Computed values

We ran r2SCAN+rVV10 on the Mo(110) surface carrying 14.3 adsorbed sulfur atoms per nm², with no termination before adsorption (0.84 nm² cell) (remark: a rebuilt layer, which a real surface needn't reach; from a provisional projection) and found that its mean S-Mo ICOHP (added S bonded to 4 Mo) is -2.66 eV and its mean S-Mo bond order ICOBI (added S bonded to 4 Mo) is 0.46.